Compound	Symmetry	Method	Remark	Energy of formation [eV/atom]
W3Mo	Ama2	HSE06	doubtful: it includes the strain energy of another functional's geometry	0.13
Y2FeZnC	P4/mmm	PBEsol	-	-0.38
Sr5In	R32	r2SCAN	-	-0.04
Hg4SSeTe2	I-42m	WC	doubtful: it includes the strain energy of another functional's geometry	-0.16
FeCo3Pd2	P2/m	r2SCAN	-	-0.01
Ra4SbP3H4	R3m	HSE06	doubtful: it includes the strain energy of another functional's geometry	-0.69
stannite Ag2CdGeSe4	I-42m	PET-MAD-S 1.6+D3(BJ) (machine-learned potential)	-	-0.35
CuCd2GaO4	I-42m	r2SCAN+rVV10	-	-1.29
Ta3Nb3As3SbP2	C2	PBEsol	-	-0.66
Co2AgSi2	P4/mbm	PBEsol	-	-0.41
SrCaIr2Fe2Ge4	C222	r2SCAN	-	-0.47
Sr2TlTaO6	Fm-3m	PBEsol	-	-2.42
LaCuGa2Al	Imm2	PBEsol	-	-0.57
CsCP	R3m	PBEsol+D3(BJ)	-	0.67
AgGaCl4	I-4	PBEsol	-	-0.94
ZnPb4S2Te3	R3m	SCAN+rVV10	doubtful: it includes the strain energy of another functional's geometry	-0.30
Cu3BiTe4	I4/mmm	mBEEF	doubtful: it includes the strain energy of another functional's geometry	0.09
IrPTe	Pca2_1	PET-MAD-S 1.6 (machine-learned potential)	-	-0.59
CoSnCl6	R-3	SCAN+rVV10	doubtful: it includes the strain energy of another functional's geometry	-1.06
Ti4N3	Cmmm	r2SCAN+D3(BJ)	-	-1.83
CsNa2YCl6	R3	PBEsol	-	-2.11
Y2Ga3Al3	Pmmm	LDA	-	-0.54
Ag2SnGeAs2	P1	r2SCAN	-	0.13
Cu2ZnSnS3Se	P1	PBEsol	-	-0.46
LiRu	P-6m2	HSE06	doubtful: it includes the strain energy of another functional's geometry	0.21
Mg3Be3Se4Te2	P3m1	PET-MAD-S 1.6 (machine-learned potential)	-	-0.94
NaLi3Sn2O6	P1	MS0	doubtful: it includes the strain energy of another functional's geometry	-1.93
TaZr2TiN4	Pmm2	PET-OMat-S (machine-learned potential)	-	-1.57
Ta2TiN3	Amm2	HSE06	doubtful: it includes the strain energy of another functional's geometry	-1.32
NaAgCl6	R-3	rev-vdW-DF2	doubtful: it includes the strain energy of another functional's geometry	-0.53
ZrPd2Mg	P63/mmc	GAM	-	-0.36
CuInAl3GaO8	R3m	SevenNet-0 (machine-learned potential)	-	-2.24